Formula & Symmetry & Case & Method & Remark & Result \\
\hline
ZrMn6GaSn5 & P-6m2 & - & SevenNet-l3i5 (machine-learned potential) & - & single-crystal elastic constant C44 40.16 GPa; Poisson's ratio from the Hill-averaged bulk and shear moduli 0.288; isotropic aggregate V_P 4.685 km/s; transverse elastic wave velocity in the polycrystal 2.555 km/s; θ_D from the mean sound velocity 329.4 K \\
Ga₂Al₃BAs₆ & Cm & +2.4% biaxial strain in the (010) plane, other dimensions held & HSE06 hybrid DFT & - & calculated bandgap 1.19 eV \\
Y2NiGe3 & P6/mmm & +3% biaxial strain in the (11-20) plane & vdW-DF-cx & - & density of electronic states g(E) within roughly 0.4 eV on either side of the Fermi level 0.406 states/eV per atom \\
Ag₅Ni₃ & P2/m & - & MACE-MPA-0 (machine-learned potential) & without LO-TO splitting & top zone-centre optical mode 225 1/cm \\